DFT results

formula; symmetry; functional; result
CeBeH5; Imm2; DFT (r2SCAN); "Be–H nearest-neighbor distance 1.48 angstrom; Ce–H nearest-neighbor distance 2.34 angstrom"
Cu2Al; I4/mmm; DFT (r2SCAN); "shortest Cu–Cu bond length 2.52 angstrom; Cu–Al nearest-neighbor distance 2.53 angstrom"
NiRu3P4; Pm, #6; DFT (r2SCAN); "Ru–P nearest-neighbor distance 2.29 angstrom; Ni–P nearest-neighbor distance 2.30 angstrom"
Y8As3PSe4; R-3m, #166; DFT (r2SCAN); "Y–P nearest-neighbor distance 2.79 angstrom; Y–As nearest-neighbor distance 2.84 angstrom; Y–Se nearest-neighbor distance 2.94 angstrom"
Ba3PdIn3; C2/m, #12; DFT (r2SCAN); "Pd–In nearest-neighbor distance 2.78 angstrom; shortest In–In bond length 3.18 angstrom; Ba–Pd nearest-neighbor distance 3.42 angstrom; Ba–In nearest-neighbor distance 3.55 angstrom"
NaAgPbCl4; Imma, #74; r2SCAN+rVV10; "Ag–Cl nearest-neighbor distance 2.53 angstrom; Na–Cl nearest-neighbor distance 2.76 angstrom; Pb–Cl nearest-neighbor distance 2.86 angstrom"
Sc2Ni3Ru; P63/mmc; DFT (r2SCAN); "shortest Ni–Ni bond length 2.39 angstrom; Ni–Ru nearest-neighbor distance 2.52 angstrom; Sc–Ru nearest-neighbor distance 2.85 angstrom"
Ta3SiN4; Pm-3m, #221; DFT (r2SCAN); "Si–N nearest-neighbor distance 2.20 angstrom; Ta–N nearest-neighbor distance 2.20 angstrom"
Tl2CuSnCl6; Fm-3m; r2SCAN+rVV10; "Cu–Cl nearest-neighbor distance 2.42 angstrom; Sn–Cl nearest-neighbor distance 2.62 angstrom; Tl–Cl nearest-neighbor distance 3.56 angstrom"
Na3MnCr3Se8; R-3m, #166; DFT (r2SCAN); "Mn–Se nearest-neighbor distance 2.53 angstrom; Cr–Se nearest-neighbor distance 2.55 angstrom; Na–Se nearest-neighbor distance 2.96 angstrom"
C26H18Cl6FeN10S2; P-1, #2; r2SCAN+rVV10; "C–H nearest-neighbor distance 1.08 angstrom; C–N nearest-neighbor distance 1.18 angstrom; shortest N–N bond length 1.31 angstrom; C–S nearest-neighbor distance 1.63 angstrom; C–Cl nearest-neighbor distance 1.77 angstrom; Fe–N nearest-neighbor distance 1.91 angstrom"
Gd6FeCl10; P-1; r2SCAN+rVV10; "Gd–Fe nearest-neighbor distance 2.54 angstrom; Gd–Cl nearest-neighbor distance 2.67 angstrom"
FeCr2Se4; C2/m; DFT (r2SCAN); "Cr–Se nearest-neighbor distance 2.51 angstrom; Fe–Se nearest-neighbor distance 2.56 angstrom"
Rb5AuO; C2/c; DFT (r2SCAN); "Rb–O nearest-neighbor distance 2.72 angstrom; Rb–Au nearest-neighbor distance 3.51 angstrom"
LiZn2F5; Cmcm, #63; DFT (r2SCAN); "Li–F nearest-neighbor distance 1.87 angstrom; Zn–F nearest-neighbor distance 1.96 angstrom"
C6H18Cl2N2O2Zn; P21, #4; r2SCAN+rVV10; "H–C nearest-neighbor distance 1.08 angstrom; N–O nearest-neighbor distance 1.39 angstrom; Zn–O nearest-neighbor distance 1.96 angstrom; Zn–Cl nearest-neighbor distance 2.25 angstrom"
Rb2AgVBr6; C2/m, #12; r2SCAN+U+rVV10; "V–Br nearest-neighbor distance 2.56 angstrom; Ag–Br nearest-neighbor distance 2.77 angstrom; Rb–Br nearest-neighbor distance 3.49 angstrom"
ScHfNi2Sb2; I-42d, #122; DFT (r2SCAN); "Hf–Ni nearest-neighbor distance 2.60 angstrom; Ni–Sb nearest-neighbor distance 2.62 angstrom; Sc–Ni nearest-neighbor distance 2.66 angstrom"
Ba2HfF8; Pnma; DFT (r2SCAN); "Hf–F nearest-neighbor distance 2.06 angstrom; Ba–F nearest-neighbor distance 2.69 angstrom"
HoAu; Cmcm, #63; DFT (r2SCAN); Ho–Au nearest-neighbor distance 2.96 angstrom
YMg3Ir; P21/m; DFT (r2SCAN); "Mg–Ir nearest-neighbor distance 2.71 angstrom; Y–Ir nearest-neighbor distance 2.76 angstrom"
HfZr3C2Se2; P3m1, #156; DFT (r2SCAN); "Hf–C nearest-neighbor distance 2.30 angstrom; Zr–C nearest-neighbor distance 2.33 angstrom; Hf–Se nearest-neighbor distance 2.77 angstrom; Zr–Se nearest-neighbor distance 2.79 angstrom"
Mg6Ga5Sn; Cmmm, #65; DFT (r2SCAN); "Mg–Ga nearest-neighbor distance 2.91 angstrom; shortest Ga–Ga bond length 2.94 angstrom; Mg–Sn nearest-neighbor distance 3.05 angstrom"
rubidium arsenide; P63/mmc, #194; r2SCAN+rVV10; Rb–As nearest-neighbor distance 3.48 angstrom
PdAu2Sn2Sb2; C2/m, #12; DFT (r2SCAN); "Pd–Sb nearest-neighbor distance 2.71 angstrom; Au–Sb nearest-neighbor distance 2.73 angstrom; Pd–Sn nearest-neighbor distance 2.77 angstrom"
VIrGe; F-43m, #216; DFT (r2SCAN); "Ir–Ge nearest-neighbor distance 2.51 angstrom; V–Ir nearest-neighbor distance 2.51 angstrom"
zinc uranate; Cmmm, #65; DFT (r2SCAN); "U–O nearest-neighbor distance 1.93 angstrom; Zn–O nearest-neighbor distance 1.96 angstrom"
W2GaSi3; P4mm, #99; DFT (r2SCAN); "W–Si nearest-neighbor distance 2.58 angstrom; shortest Si–Si bond length 2.64 angstrom; Ga–Si nearest-neighbor distance 2.65 angstrom"
ZnCoPuO6; P-31c, #163; r2SCAN+U; "Co–O nearest-neighbor distance 1.91 angstrom; Pu–O nearest-neighbor distance 2.00 angstrom; Zn–O nearest-neighbor distance 2.11 angstrom"
Nb6IrAu; Pm-3, #200; DFT (r2SCAN); "shortest Nb–Nb bond length 2.54 angstrom; Nb–Ir nearest-neighbor distance 2.88 angstrom; Nb–Au nearest-neighbor distance 2.91 angstrom"
Cs3Sr2USe6; C2/m; r2SCAN+rVV10; "U–Se nearest-neighbor distance 2.78 angstrom; Sr–Se nearest-neighbor distance 3.10 angstrom; Cs–Se nearest-neighbor distance 3.54 angstrom"
ScNiZn4; C2/m, #12; DFT (r2SCAN); "Ni–Zn nearest-neighbor distance 2.44 angstrom; Sc–Ni nearest-neighbor distance 2.63 angstrom"